Computed values

r2SCAN run on HgMgS₂(010) slab (space group Pmc2₁, orthorhombic), 21.0-Å-thick slab finished: computed band gap = 1.74 eV